Relaxed structures from a DFT study of an O vacancy near the interface of amorphous HfO2 on monolayer MoS2

They can include metastable forms and reference structures, such as a clean host or a free molecule. Learned potentials proposed many of the starting structures, and made any amorphous part.

A periodic cell (H8Hf46Mo16O95S32), relaxed in HSE06+D3(BJ):
197
Lattice="12.6898 0 0 0 10.9897 0 0 0 19.6023" pbc="T T T"
S 1.203 1.425 1.52
S 4.365 1.435 1.511
S 7.549 1.425 1.507
S 2.784 4.16 1.527
S 5.963 4.159 1.515
S 9.164 4.159 1.548
S 12.319 4.16 1.528
S 1.217 6.91 1.493
S 4.363 6.929 1.514
S 7.561 6.917 1.508
S 10.734 6.895 1.516
S 2.798 9.686 1.493
S 5.96 9.688 1.534
S 9.135 9.69 1.54
S 12.322 9.679 1.487
S 10.737 1.437 1.57
Mo 2.789 0.515 3.044
Mo 5.949 0.524 3.043
Mo 4.373 3.255 3.047
Mo 7.547 3.257 3.041
Mo 2.794 5.999 3.036
Mo 5.963 6.003 3.029
Mo 12.332 6.001 3.038
Mo 1.217 8.744 3.012
Mo 7.529 8.739 3.035
Mo 10.752 8.742 3.017
Mo 4.37 8.76 3.034
Mo 9.119 0.521 3.063
Mo 12.324 0.489 3.058
Mo 1.211 3.25 3.065
Mo 10.737 3.269 3.088
Mo 9.133 6 3.05
S 9.142 9.632 4.53
S 12.338 9.632 4.541
S 1.208 1.409 4.577
S 4.373 1.428 4.578
S 7.527 1.437 4.582
S 10.715 1.411 4.605
S 2.81 4.181 4.583
S 5.965 4.182 4.564
S 9.125 4.179 4.592
S 12.335 4.197 4.591
S 1.23 6.926 4.559
S 4.384 6.924 4.555
S 7.542 6.92 4.562
S 10.734 6.922 4.555
S 2.788 9.662 4.56
S 5.957 9.673 4.571
H 8.989 10.153 6.63
H 11.477 7.495 6.698
H 8.919 3.416 7.063
O 2.5 2.104 7.237
O 12.213 7.586 7.316
O 11.906 10.743 7.272
Hf 10.687 1.237 7.441
O 12.013 2.629 7.371
H 6.294 5.474 7.372
O 9.147 10.771 7.356
O 1.6 4.81 7.611
O 6.717 6.32 7.568
O 3.641 6.65 7.691
O 5.336 3.917 7.83
O 4.311 9.851 7.836
O 8.896 2.885 7.875
O 1.908 9.841 7.963
Hf 3.102 0.578 8.299
O 5.183 1.135 8.279
Hf 1.017 2.905 8.295
Hf 3.594 4.752 8.274
O 11.037 5.098 8.298
Hf 12.661 9.351 8.358
Hf 0.126 5.901 8.517
O 7.566 9.01 8.52
Hf 3.246 8.284 8.613
Hf 6.599 2.635 8.651
Hf 5.987 10.258 8.836
O 1.296 7.58 9.079
Hf 7.215 7.075 9.243
O 7.503 0.697 9.28
O 1.058 1.18 9.291
O 10.407 0.79 9.39
O 9.124 6.49 9.404
O 10.73 8.884 9.411
Hf 9.123 10.094 9.388
Hf 9.639 4.472 9.516
O 2.97 3.244 9.605
O 7.514 4.423 9.582
O 5.305 8.118 9.569
O 0.557 4.308 9.848
O 3.732 5.552 10.194
O 3.159 0.215 10.32
O 0.449 9.767 10.335
O 12.236 6.594 10.448
O 5.989 2.571 10.543
O 11.091 3.241 10.522
O 3.067 8.343 10.749
O 5.784 10.588 10.781
Hf 10.246 7.391 10.917
O 8.487 8.558 10.887
O 8.535 2.656 11.067
O 6.512 6.239 11.087
Hf 1.174 0.563 11.154
Hf 4.647 7.017 11.244
Hf 0.889 8.023 11.162
Hf 10.296 1.619 11.266
O 10.27 5.38 11.325
O 8.903 10.947 11.341
Hf 7.116 1.07 11.422
Hf 3.015 4.003 11.457
Hf 6.911 4.18 11.561
Hf 12.214 4.708 11.551
Hf 4.035 10.212 11.833
O 1.529 5.379 11.992
O 1.831 2.308 12.106
O 11.666 8.33 12.108
O 12.028 0.805 12.152
O 4.946 4.201 12.315
O 5.186 8.608 12.522
O 2.064 10.268 12.488
Hf 8.279 9.307 12.78
O 9.332 7.41 13.048
O 4.528 0.619 13.074
O 6.884 2.428 13.106
O 8.268 4.67 13.088
O 3.783 6.488 13.069
O 1.559 7.898 13.05
O 7.125 10.875 13.183
O 9.828 1.768 13.301
O 12.312 3.556 13.292
O 12.194 6.148 13.559
O 9.936 9.821 13.638
O 2.817 4.033 13.712
Hf 1.806 6.096 13.945
Hf 11.19 0.404 14.066
Hf 1.345 2.613 14.103
Hf 11.134 8.018 14.051
O 6.106 5.965 14.161
Hf 8.523 2.995 14.317
Hf 4.971 7.683 14.319
Hf 5.899 0.917 14.438
Hf 4.681 4.499 14.409
Hf 8.129 6.307 14.441
O 7.21 8.325 14.416
Hf 1.626 9.508 14.369
O 12.322 9.716 14.402
O 1.761 0.591 14.693
O 3.528 9.027 14.906
Hf 11.582 4.746 14.953
O 4.778 2.534 15.132
O 0.924 4.555 15.237
O 10.212 6.265 15.205
O 12.42 1.736 15.29
O 3.491 5.976 15.4
O 0.989 7.505 15.404
O 10.252 3.293 15.538
O 7.94 4.565 15.545
O 7.534 1.752 15.602
O 5.674 10.323 15.682
O 10.189 0.506 15.78
O 10.467 8.606 16.041
O 2.177 2.649 16.148
O 5.266 7.734 16.337
O 5.345 4.592 16.53
O 7.941 6.965 16.504
Hf 7.019 8.82 16.543
O 1.702 9.775 16.604
Hf 1.228 0.812 16.684
Hf 3.97 9.672 16.86
Hf 11.067 2.01 16.97
O 11.874 5.158 16.952
Hf 4.193 2.517 17.08
O 8.143 10.363 17.145
Hf 1.214 4.187 17.232
O 3.276 0.627 17.304
Hf 10.487 6.866 17.262
Hf 1.178 7.874 17.322
Hf 10.225 10.165 17.346
O 12.071 0.114 17.43
Hf 7.292 5.048 17.37
Hf 3.967 6.074 17.405
Hf 7.646 1.448 17.584
O 1.849 6.039 17.727
O 0.175 2.561 17.799
O 3.225 8.052 17.822
O 5.721 1.625 17.901
O 3.24 4.09 17.938
O 12.078 7.742 18.046
O 7.865 3.339 18.05
O 5.688 9.422 18.095
O 9.692 1.19 18.157
O 9.181 5.617 18.298
O 9.515 8.428 18.369
O 5.777 6.046 18.513
H 9.438 4.986 18.985
H 5.826 9.682 19.019
H 9.35 8.372 19.315
H 5.903 6.475 19.367

A periodic cell (H16Hf92Mo32O191S64, charge +2), relaxed in HSE06+D3(BJ):
395
Lattice="12.6898 10.9897 0 -12.6898 10.9897 0 0 0 19.6023" pbc="T T T"
S 1.264 1.393 1.545
S -0.315 4.134 1.547
S -5.088 6.893 1.534
S -1.902 6.87 1.531
S 1.273 6.877 1.531
S 7.604 6.889 1.525
S -9.828 9.646 1.538
S -0.314 9.644 1.514
S 2.857 9.649 1.536
S 9.198 9.659 1.537
S -8.265 12.384 1.549
S -5.09 12.381 1.54
S 7.597 12.386 1.534
S -6.676 15.119 1.54
S 6.011 15.126 1.547
S -1.899 17.861 1.514
S 1.273 17.868 1.532
S -0.303 20.634 1.511
S -3.482 4.132 1.557
S 2.844 4.131 1.561
S 4.418 6.895 1.551
S -6.678 9.644 1.562
S -3.51 9.664 1.557
S 6.01 9.651 1.559
S -1.903 12.389 1.574
S 1.264 12.378 1.558
S 4.421 12.387 1.555
S 10.79 12.396 1.566
S -3.481 15.113 1.55
S -0.312 15.114 1.55
S 2.842 15.118 1.571
S 4.417 17.891 1.57
Mo -1.897 8.713 3.044
Mo -1.891 19.703 3.036
Mo -0.317 0.466 3.08
Mo -1.899 3.235 3.101
Mo 1.261 3.219 3.097
Mo -6.67 5.974 3.078
Mo -3.5 5.976 3.07
Mo -0.314 5.97 3.072
Mo 2.851 5.968 3.084
Mo 6.02 5.973 3.066
Mo -8.258 8.728 3.094
Mo -5.095 8.718 3.076
Mo 1.269 8.713 3.056
Mo 4.432 8.723 3.083
Mo 7.601 8.717 3.06
Mo -9.847 11.468 3.088
Mo -6.676 11.471 3.089
Mo -3.509 11.476 3.09
Mo -0.318 11.452 3.089
Mo 2.844 11.466 3.096
Mo 6.014 11.473 3.087
Mo 9.185 11.477 3.075
Mo -8.255 14.211 3.088
Mo -5.085 14.215 3.073
Mo -1.901 14.223 3.103
Mo 1.262 14.204 3.108
Mo 4.435 14.212 3.096
Mo 7.604 14.217 3.073
Mo -3.498 16.963 3.057
Mo -0.315 16.958 3.068
Mo 2.847 16.957 3.091
Mo 1.271 19.704 3.058
S 1.249 1.377 4.619
S 2.859 4.141 4.63
S -3.503 4.152 4.619
S -0.314 4.16 4.627
S -5.083 6.891 4.609
S -1.913 6.892 4.59
S 1.272 6.891 4.61
S 4.444 6.886 4.613
S 7.609 6.892 4.595
S -9.853 9.631 4.62
S -6.667 9.638 4.633
S -3.489 9.608 4.573
S -0.311 9.603 4.583
S 2.841 9.622 4.617
S 6.026 9.632 4.621
S 9.204 9.609 4.561
S -8.261 12.383 4.628
S -5.098 12.395 4.625
S -1.922 12.375 4.629
S 1.251 12.362 4.631
S 4.433 12.38 4.634
S 7.599 12.391 4.618
S 10.769 12.374 4.621
S -6.664 15.14 4.609
S -3.505 15.147 4.615
S 2.858 15.131 4.639
S 6.028 15.137 4.616
S -0.317 15.151 4.63
S -1.917 17.881 4.578
S 1.265 17.881 4.612
S 4.44 17.878 4.623
S -0.312 20.597 4.579
H -3.662 10.084 6.686
H 9.025 10.157 6.671
H -1.345 7.46 6.893
H -1.4 18.429 6.903
H -3.691 3.417 7.118
H -3.698 14.37 7.118
O -10.196 13.016 7.198
O 2.485 13.056 7.235
O -0.624 2.595 7.315
O -0.499 7.549 7.341
O -0.795 10.675 7.258
O 11.89 10.688 7.252
O -0.655 13.56 7.346
O -0.546 18.518 7.336
O -3.543 10.751 7.367
O 9.151 10.82 7.355
H 6.282 16.423 7.418
O -5.95 6.279 7.535
Hf -1.989 12.177 7.527
Hf 10.731 12.21 7.536
H -6.372 16.422 7.453
O 1.622 4.785 7.599
O 6.719 6.306 7.573
O 1.58 15.758 7.618
O 3.643 6.65 7.666
O 3.625 17.594 7.656
O -8.386 9.797 7.817
O 4.31 9.837 7.832
O -7.35 14.875 7.805
O 5.325 14.888 7.816
O -10.792 9.792 7.939
O -3.755 13.785 7.887
O 8.953 13.846 7.906
O 1.909 9.812 7.964
O -7.509 12.066 8.25
Hf 1.055 2.873 8.293
Hf 3.615 4.753 8.283
O -1.642 5.05 8.316
Hf -9.591 11.511 8.298
Hf 3.093 11.542 8.324
O 5.174 12.116 8.278
Hf 1.012 13.855 8.332
Hf 3.579 15.706 8.294
O -1.691 16.02 8.315
Hf -0.026 9.318 8.399
Hf -0.04 20.292 8.367
Hf 0.136 5.859 8.544
O -5.117 8.954 8.517
O 7.562 9.021 8.48
Hf -9.455 8.232 8.603
Hf 3.253 8.265 8.634
Hf -6.098 13.569 8.648
Hf 0.092 16.828 8.551
Hf 6.591 13.612 8.673
Hf -6.709 10.196 8.839
Hf 5.981 10.257 8.847
O 1.276 18.527 9.045
O 1.298 7.555 9.078
Hf -5.474 7.011 9.246
O 1.046 1.143 9.273
Hf 7.208 7.095 9.252
O -5.189 11.631 9.27
O 7.503 11.697 9.266
O 1.057 12.122 9.309
O -3.555 6.456 9.413
O -1.962 8.839 9.416
Hf -3.577 10.034 9.416
Hf 9.113 10.087 9.4
O -2.24 11.697 9.431
O 10.463 11.734 9.441
O -3.596 17.425 9.43
O -1.986 19.843 9.392
O -7.388 8.065 9.547
O 2.98 3.215 9.566
Hf -3.051 4.437 9.554
O 5.302 8.116 9.58
O 2.949 14.197 9.611
O -5.183 15.334 9.561
Hf -3.067 15.403 9.582
O 7.506 15.411 9.577
O 0.585 4.276 9.855
O 0.524 15.253 9.864
O 3.721 5.537 10.184
O 3.73 16.507 10.19
O -9.547 11.168 10.31
O 3.177 11.173 10.33
O 0.421 20.718 10.325
O 0.457 9.733 10.359
O -1.576 3.204 10.531
O -0.453 6.56 10.455
O -6.727 13.504 10.52
O 5.981 13.559 10.55
O -0.47 17.546 10.451
O -1.594 14.185 10.578
O 3.055 19.289 10.721
O 3.069 8.302 10.766
O 8.458 8.557 10.84
O -6.926 10.546 10.769
O 5.808 10.588 10.789
Hf -2.442 7.354 10.944
O -4.203 8.516 10.898
Hf -2.463 18.346 10.909
O -4.145 13.594 11.042
O -6.188 6.221 11.094
O 6.5 6.204 11.056
Hf -11.532 11.517 11.149
O 8.557 13.659 11.063
Hf -8.059 6.993 11.249
Hf 0.891 7.983 11.184
Hf 1.185 11.523 11.193
Hf 0.881 18.967 11.15
O -2.416 5.344 11.348
Hf 4.638 6.983 11.276
O -3.79 10.896 11.344
O 8.891 10.952 11.319
Hf -2.381 12.548 11.301
Hf 10.305 12.594 11.317
Hf 2.99 3.969 11.442
Hf -5.58 12.018 11.412
Hf 7.12 12.067 11.436
O -2.413 16.341 11.35
Hf 3.005 14.964 11.481
Hf -5.817 15.12 11.539
Hf -0.465 4.679 11.566
Hf 6.902 15.171 11.582
Hf -0.48 15.655 11.619
Hf -8.675 10.195 11.846
Hf 4.062 10.193 11.85
O 1.537 5.374 11.988
O 1.523 16.337 11.974
O 1.808 2.287 12.077
O -1.027 8.304 12.111
O 1.83 13.277 12.124
O -1.037 19.257 12.122
O -0.652 0.765 12.188
O -0.637 11.768 12.187
O -7.774 15.186 12.291
O 4.946 15.19 12.329
O -7.528 8.583 12.511
O 5.24 8.594 12.496
O -10.654 10.229 12.463
O 2.096 10.235 12.494
Hf 8.266 9.294 12.75
Hf -4.393 9.291 12.793
O -8.179 11.628 13.033
O -4.459 15.624 13.021
O -3.394 18.379 12.963
O 1.544 18.846 13.005
O -4.444 4.701 13.106
O 3.793 6.506 13.113
O -3.357 7.396 13.073
O 1.548 7.875 13.065
O 4.566 11.597 13.073
O -5.823 13.387 13.055
O 6.904 13.429 13.091
O 3.775 17.462 13.083
O -5.583 10.838 13.158
O 7.159 10.885 13.19
O -0.387 3.538 13.287
O -2.873 12.659 13.286
O 9.836 12.733 13.332
O -0.355 14.56 13.377
O 9.957 9.825 13.516
O -0.499 6.131 13.563
O -0.469 17.136 13.648
O 2.815 3.997 13.688
O -2.745 9.796 13.685
O 2.818 15.003 13.715
Hf 1.832 6.074 13.955
Hf 1.789 17.041 13.964
Hf -1.626 18.922 14.024
Hf 1.332 2.579 14.093
Hf -1.542 8.003 14.07
Hf 11.191 11.331 14.092
Hf -1.483 11.378 14.127
Hf 1.356 13.585 14.145
O 6.07 5.929 14.155
O -6.6 5.969 14.213
Hf -7.75 7.677 14.312
Hf 5.075 7.711 14.327
Hf -4.131 13.961 14.279
Hf 8.542 14.022 14.313
Hf 4.668 4.465 14.414
O -5.511 8.336 14.409
O 7.231 8.293 14.376
Hf 1.658 9.484 14.38
O -0.337 9.689 14.399
Hf -6.799 11.898 14.4
Hf 5.931 11.899 14.449
Hf 4.684 15.467 14.434
Hf -4.591 17.237 14.36
Hf 1.587 20.426 14.352
Hf -4.573 6.337 14.487
O -0.446 20.569 14.544
O -11.002 11.527 14.662
O 1.791 11.536 14.686
O -9.159 9.1 14.824
O 3.578 8.991 14.882
Hf -1.104 4.738 14.958
O -7.904 13.493 15.145
O 4.818 13.508 15.145
O -2.648 17.163 15.102
O 0.931 4.52 15.219
O -2.475 6.268 15.243
Hf -1.096 15.757 15.159
O -0.267 1.765 15.3
O 0.963 15.547 15.331
O 3.477 5.878 15.448
O 1.032 7.441 15.425
O -0.212 12.688 15.355
O -2.457 14.229 15.435
O 3.491 16.898 15.422
O 1.335 18.525 15.354
O -2.448 3.302 15.54
O -5.136 12.703 15.542
O -4.821 15.484 15.486
O -4.751 4.599 15.579
O 7.538 12.818 15.591
O -7.036 10.348 15.653
O 5.749 10.315 15.675
O -2.506 11.506 15.807
O 10.22 11.495 15.808
O 9.869 8.707 15.883
O 2.209 2.595 16.121
O -2.097 8.584 16.093
O 2.27 13.581 16.132
O 5.38 7.783 16.335
O -7.543 7.799 16.362
O 7.931 6.871 16.455
O -4.86 7.039 16.534
Hf -5.787 8.908 16.515
O -0.7 17.501 16.452
Hf 7.206 8.849 16.559
O -11.094 9.716 16.6
O 1.797 9.69 16.622
O -7.33 15.531 16.559
O 5.323 15.538 16.58
Hf 1.335 11.709 16.724
Hf -11.473 11.753 16.663
Hf -8.887 9.533 16.834
Hf 4.077 9.587 16.83
Hf -1.582 2.035 16.986
O -0.79 5.116 16.959
Hf -1.441 13.053 17.022
Hf -8.471 13.386 17.088
Hf 4.253 13.49 17.1
O -0.844 15.037 17.143
Hf -2.519 18.081 17.091
Hf 1.263 4.137 17.201
O 8.115 10.542 17.166
Hf 0.812 18.719 17.221
Hf -2.094 6.869 17.299
Hf 1.27 7.803 17.33
Hf -2.417 10.191 17.346
O -4.568 10.31 17.276
O -9.436 11.543 17.322
O 3.397 11.548 17.294
Hf 1.228 14.972 17.301
Hf -5.397 15.995 17.317
Hf -5.466 5.122 17.366
Hf 3.999 5.967 17.42
Hf 10.252 10.158 17.355
O -0.572 10.996 17.425
O 12.073 11.189 17.449
Hf 3.803 17.023 17.421
Hf -4.938 12.447 17.503
Hf 7.707 12.549 17.562
O 0.216 2.576 17.845
O 1.906 5.955 17.802
O 3.32 7.962 17.828
O 1.636 16.919 17.811
O 2.992 18.936 17.787
O -6.892 12.501 17.895
O -1.104 19.487 17.883
O 3.286 3.974 17.97
O 5.784 12.6 17.967
O 0.541 13.169 17.993
O 3.262 15.032 18.016
O -0.477 7.625 18.133
O 5.802 9.37 18.127
O -7.153 9.491 18.117
O -4.829 14.318 18.086
O 7.839 14.45 18.14
O 8.936 8.482 18.233
O -2.929 12.222 18.163
O 9.723 12.259 18.198
O -3.464 16.591 18.215
O -3.52 5.704 18.292
O 5.814 6.027 18.532
O -7.042 6.102 18.516
O -2.933 8.452 18.489
H -6.974 10.37 18.476
H 6.033 10.151 18.636
H -3.056 15.854 18.675
H -3.27 4.944 18.828
H 5.999 6.766 19.116
H -3.657 8.317 19.097
H -6.906 6.786 19.175
H 8.762 8.381 19.171
